Calculated properties

Formula	Theory	Remark	Result
glassy arsenic-selenium-sulfur (35 at.% As, 34 at.% Se and 31 at.% S)	r2SCAN with HSE06's shift	a learned potential made the glass; this method failed a lab check: Tauc gap, between like materials	theoretical optical band gap (Tauc) 1.77 eV
amorphous Zr78Si12Ta10 oxide	r2SCAN+rVV10	a learned potential made the glass	gravimetric density 5.475 g/cm3; Young's modulus (Y) 125 GPa; mean cation coordination number 6.13; average bond length d_avg 2.081 Å; energy of formation ΔEf -3.49 eV atom⁻¹
glassy Si-La-Ti-B-O (cation ratio Si:La:Ti:B = 58:16:15:11)	r2SCAN with HSE06's shift	a learned potential made the glass	theoretical optical band gap (Tauc) 4.82 eV; n(633 nm) 1.693
amorphous In47Sn39Ga14 oxide	r2SCAN	a learned potential made the glass	static dielectric constant ε0 14.3
glassy Si30.4Ca7.1O51.9N10.6	r2SCAN+rVV10	a learned potential made the glass	gravimetric density 2.627 g/cm3; Young's modulus (Y) 88.2 GPa; mean cation coordination number 4.39; average bond length d_avg 1.855 Å; energy of formation ΔEf -2.68 eV atom⁻¹
glassy Si26.4La13O36.9N23.6	r2SCAN with HSE06's shift	a learned potential made the glass	n(633 nm) 1.928
amorphous iron-zirconium-silicon-phosphorus (55 at.% Fe, 13 at.% Zr, 15 at.% Si and 17 at.% P)	r2SCAN	a learned potential made the glass	gravimetric density 6.509 g/cm3; average bond length d_avg 2.634 Å; energy of formation ΔEf -0.334 eV atom⁻¹
glassy germanium-silicon-selenium-sulfur (30 at.% Ge, 16 at.% Si, 27 at.% Se and 27 at.% S)	r2SCAN	a learned potential made the glass	static dielectric constant ε0 12.4
amorphous Sb42In18Te40	r2SCAN+rVV10	a learned potential made the glass	gravimetric density 6.084 g/cm3; Young's modulus (Y) 29.0 GPa; average CN 3.07; average bond length d_avg 2.917 Å; energy of formation ΔEf -0.0679 eV atom⁻¹
glassy Zn-Ga-Sn-Si-O (cation ratio Zn:Ga:Sn:Si = 42:25:21:12)	r2SCAN with HSE06's shift	a learned potential made the glass	n(633 nm) 1.899
amorphous Zr34Al33La33 oxide	r2SCAN+rVV10	a learned potential made the glass	gravimetric density 5.077 g/cm3; Young's modulus (Y) 108 GPa; mean cation coordination number 5.87; average bond length d_avg 2.193 Å; energy of formation ΔEf -3.57 eV atom⁻¹
amorphous Hf39Al32Ta29 oxide	r2SCAN+rVV10	a learned potential made the glass	gravimetric density 7.540 g/cm3; Young's modulus (Y) 139 GPa; mean cation coordination number 5.76; average bond length d_avg 1.997 Å; energy of formation ΔEf -3.36 eV atom⁻¹